Calculations on gaseous Si(GeH3)(OMe)3⁻ (doublet, anion of: (germyl)trimethoxysilane) with ωB97X-D3(BJ) (remark: the ion is at best metastable) yield a largest O–Si–O bond angle of 107 deg.